crystal	symmetry	system	method	result	experimental value
ZnTe	P6$_{4}$22	uniaxial strain ∥ [1$\bar{1}$00]: -1.6%	DFT (r2SCAN)	calculated direct band gap 1.112 eV	unstrained ZnTe (zinc blende, F-43m): band gap = 2.25 eV
Au$_{2}$Pt	P$\bar{3}$m1	-	HISS	calculated energy band gap 0.00 eV	-
SiCl$_{3}$	R$\bar{3}$	under 6 GPa	RS-DDH	calculated direct band gap 7.474 eV	-
AuGe2	C2/c	-	hybrid DFT (HSE06)	calculated energy band gap 0.00 eV	-